Computed values

YPtCd (space group #107), neutral antisite Pt on the Cd sublattice (PtCd), 27-atom cell, chemical potentials of the pure elements; DFT (PBEsol); E$_{f}$: -1.03 eV
15R-SiC (space group R3m), neutral C interstitial, 40-atom cell, Si-rich; PET-OMat-S (machine-learned potential); E$_{f}$: 6.36 eV
ordered Sn$_{0.3}$Ge$_{0.6}$Si$_{0.1}$ (space group #8), neutral Sn monovacancy (VSn) (site 3 of 3), 30-atom cell, chemical potentials of the pure elements; DFT (r2SCAN) (remark: doubtful: it includes the strain energy of another functional's geometry); E$_{f}$: 2.84 eV
SnPtS2Se2 (space group P3m1), neutral Se-on-Pt antisite, 24-atom cell, from the pure elements; PW91 (remark: doubtful: it includes the strain energy of another functional's geometry); E$_{f}$: 1.79 eV